DFT results

- CeIr2B2 (I4/mmm): DFT (r2SCAN) magnetic moment per atom 0.18 μB per atom
- RbSrI3 (R3c): hybrid DFT (HSE06) calculated band gap E_g 5.00 eV
- BaZnGe (P63/mmc): DFT (PBE) E_f -0.51 eV/atom
- ZrTa4W3C8 (R-3m): DFT (r2SCAN) E_f -0.38 eV/atom